First-principles data

LDA run on Pd4Ni in I4/mmm finished: magnetization M = 0.34 μB per atom
PBEsol run on Cu2CaGeS4 in I-42m, tetragonal finished: E_form = -0.77 eV atom⁻¹
r²SCAN run on ordered Zn4Al0.5Ga0.5 in C2/m, monoclinic, -1.5% biaxial strain in the (001) plane finished: mean atomic volume = 14.7 A^3/atom
M11 run on GeCl4 (tetrachlorogermane) in I-42m, tetragonal, at 6 GPa finished: computed lowest direct band-gap energy E_dir = 10.39 eV